Calculated properties

| formula | space group | functional | formation energy from the elements [eV/atom] |
|---|---|---|---|
| Pb7CaZr8O24 | Pm-3m | PBE | -2.55 |
| MgZn4Te5 | R3m | PBE | -0.54 |